Crystal	Symmetry	Method	Result
SrNiGeN	P4/nmm, tetragonal	DFT-PBEsol	elastic constant C44 42.40 GPa; Poisson's ratio (Hill average) 0.294; longitudinal speed of sound in a polycrystal 5.320 km/s; transverse speed of sound in a polycrystal 2.873 km/s; elastic Debye temperature 379.3 K
Mg₂BeP₂	P3m1, trigonal	PET-OMAD-S (machine-learned potential)	elastic constant C44 18.88 GPa; Poisson's ratio (Hill average) 0.298; longitudinal speed of sound in a polycrystal 6.557 km/s; transverse speed of sound in a polycrystal 3.514 km/s; elastic Debye temperature 450.5 K
TiWP₂	P-3m1, trigonal	MACE-MPA-0 (machine-learned potential)	elastic constant C44 225.0 GPa; Poisson's ratio (Hill average) 0.271; longitudinal speed of sound in a polycrystal 7.223 km/s; transverse speed of sound in a polycrystal 4.048 km/s; elastic Debye temperature 550.9 K
InTiAl₂Sb₄	I-4, tetragonal	PET-OMat-S (machine-learned potential)	elastic constant C44 19.28 GPa; Poisson's ratio (Hill average) 0.348; longitudinal speed of sound in a polycrystal 3.844 km/s; transverse speed of sound in a polycrystal 1.858 km/s; elastic Debye temperature 195.3 K
Nb₂W₂TiC₅	P3m1, trigonal	PET-OMat-S (machine-learned potential)	elastic constant C44 74.00 GPa; Poisson's ratio (Hill average) 0.307; longitudinal speed of sound in a polycrystal 6.833 km/s; transverse speed of sound in a polycrystal 3.604 km/s; elastic Debye temperature 538.8 K
Zr₃Ti₃Ga₂P	P-62m, hexagonal	PET-OMat-S (machine-learned potential)	elastic constant C44 87.31 GPa; Poisson's ratio (Hill average) 0.260; longitudinal speed of sound in a polycrystal 5.915 km/s; transverse speed of sound in a polycrystal 3.366 km/s; elastic Debye temperature 425.5 K
Ba₂Ca₂As₂O	I4/mmm, tetragonal	PET-OMAD-S (machine-learned potential)	elastic constant C44 19.69 GPa; Poisson's ratio (Hill average) 0.239; longitudinal speed of sound in a polycrystal 4.240 km/s; transverse speed of sound in a polycrystal 2.482 km/s; elastic Debye temperature 276.1 K
Nb2ReZn	P4/mmm	PET-OMat-S (machine-learned potential)	elastic constant C44 91.16 GPa; Poisson's ratio (Hill average) 0.339; longitudinal speed of sound in a polycrystal 4.914 km/s; transverse speed of sound in a polycrystal 2.424 km/s; elastic Debye temperature 318.2 K
MgSb₂O₆	P-31m, trigonal	SevenNet-0 (machine-learned potential)	elastic constant C44 48.49 GPa; Poisson's ratio (Hill average) 0.264; longitudinal speed of sound in a polycrystal 5.742 km/s; transverse speed of sound in a polycrystal 3.251 km/s; elastic Debye temperature 470.1 K
CaMg₂NBi	P4/mmm, tetragonal	PET-OMAD-S (machine-learned potential)	elastic constant C44 52.65 GPa; Poisson's ratio (Hill average) 0.194; longitudinal speed of sound in a polycrystal 5.110 km/s; transverse speed of sound in a polycrystal 3.148 km/s; elastic Debye temperature 388.1 K
ZnSnAsSb	R3m	PET-OMat-S (machine-learned potential)	elastic constant C44 12.17 GPa; Poisson's ratio (Hill average) 0.292; longitudinal speed of sound in a polycrystal 3.500 km/s; transverse speed of sound in a polycrystal 1.897 km/s; elastic Debye temperature 204.1 K
MgCrTeO₆	P312, trigonal	SevenNet-l3i5 (machine-learned potential)	elastic constant C44 26.16 GPa; Poisson's ratio (Hill average) 0.365; longitudinal speed of sound in a polycrystal 5.460 km/s; transverse speed of sound in a polycrystal 2.518 km/s; elastic Debye temperature 375.6 K
Hf₄ZnSnN₂	P-6m2, hexagonal	SevenNet-l3i5 (machine-learned potential)	elastic constant C44 61.27 GPa; Poisson's ratio (Hill average) 0.331; longitudinal speed of sound in a polycrystal 4.332 km/s; transverse speed of sound in a polycrystal 2.176 km/s; elastic Debye temperature 288.1 K
Ga₆AlBi₇	R3m, rhombohedral	PET-MAD-S 1.6 (machine-learned potential)	elastic constant C44 20.27 GPa; Poisson's ratio (Hill average) 0.268; longitudinal speed of sound in a polycrystal 3.264 km/s; transverse speed of sound in a polycrystal 1.838 km/s; elastic Debye temperature 191.5 K
Ga₄AlN₅	R3m, rhombohedral	PET-OMAD-S (machine-learned potential)	elastic constant C44 88.68 GPa; Poisson's ratio (Hill average) 0.264; Vickers hardness (empirical estimate) 15.46 GPa; longitudinal speed of sound in a polycrystal 7.574 km/s; transverse speed of sound in a polycrystal 4.286 km/s; elastic Debye temperature 634.2 K
Ca₂ScAg₃	P4/mmm, tetragonal	PET-OMat-S (machine-learned potential)	elastic constant C44 21.62 GPa; Poisson's ratio (Hill average) 0.322; longitudinal speed of sound in a polycrystal 3.669 km/s; transverse speed of sound in a polycrystal 1.879 km/s; elastic Debye temperature 217.8 K
V₃Cr	P4/mmm, tetragonal	DFT-PBEsol	elastic constant C44 -0.12 GPa
Ba₆GeO₈	Fm-3m, cubic	DFT-PBEsol	elastic constant C44 36.77 GPa; Poisson's ratio (Hill average) 0.292; longitudinal speed of sound in a polycrystal 4.895 km/s; transverse speed of sound in a polycrystal 2.655 km/s; elastic Debye temperature 325.1 K
Ca₃NSb	P6₃/mmc, hexagonal	PET-MAD-S 1.6 (machine-learned potential)	elastic constant C44 13.56 GPa; Poisson's ratio (Hill average) 0.239
LiInS₂	I4₁/amd, tetragonal	SevenNet-l3i5 (machine-learned potential)	elastic constant C44 30.26 GPa; Poisson's ratio (Hill average) 0.243; longitudinal speed of sound in a polycrystal 4.676 km/s; transverse speed of sound in a polycrystal 2.726 km/s; elastic Debye temperature 335.2 K
CsRbZnTe	F-43m	PBEsol+D3(BJ)	elastic constant C44 14.15 GPa; Poisson's ratio (Hill average) 0.308; longitudinal speed of sound in a polycrystal 2.421 km/s; transverse speed of sound in a polycrystal 1.276 km/s; elastic Debye temperature 127.6 K
Cs2Rb2OI2	I4/mmm	DFT-PBEsol	elastic constant C44 1.61 GPa; highest zone-centre vibration of the computed cell 240.0 cm⁻¹; Poisson's ratio (Hill average) 0.322; longitudinal speed of sound in a polycrystal 2.107 km/s; transverse speed of sound in a polycrystal 1.079 km/s; elastic Debye temperature 103.8 K
BaPtBiO6	P312	MACE-MPA-0 (machine-learned potential)	elastic constant C44 25.05 GPa; Poisson's ratio (Hill average) 0.336; longitudinal speed of sound in a polycrystal 3.996 km/s; transverse speed of sound in a polycrystal 1.988 km/s; elastic Debye temperature 256.9 K
Ag₃NbS₄	P-43m, cubic	vdW-DF	elastic constant C44 4.97 GPa; Poisson's ratio (Hill average) 0.340; longitudinal speed of sound in a polycrystal 3.079 km/s; transverse speed of sound in a polycrystal 1.516 km/s; elastic Debye temperature 164.9 K